Simulation summary

We ran Boltzmann equation in PET-OMat, on a structure that the potential relaxed and DFT didn't, with Ni's mass set to 24.3 on trigonal NiPtTeO6 (No. 149) (temperature: 300, mass of: Ni, mass: 24.3) and found that its mean phonon thermal conductivity at 300 K from ML-potential Boltzmann transport with mass substitution on one element is 13.27 W/m-K, its largest principal value of the MLIP-BTE lattice thermal conductivity tensor at 300 K after mass substitution on one element is 16.86 W/m-K, its lattice thermal conductivity along the least conductive direction at 300 K (BTE, machine-learned potential, atomic mass of one element changed) is 6.09 W/m-K, its κL,max/κL,min at 300 K with the mass of one element altered (MLIP, BTE) is 2.77, its average isotopically pure lattice thermal conductivity at 300 K (BTE, machine-learning potential, atomic mass of one element changed) is 13.53 W/m-K and its MLIP-BTE average phonon linewidth normalized by frequency at 300 K with mass substitution on one element is 1.29 %.